Task: estimate the rev-vdW-DF2 result for CH2CHCHCHCHCH/Cu(111).
Answer: nearest-neighbour C_ads–Cu_surf distance 1.98 Å and d_max(C-C) within the adsorbate 1.45 Å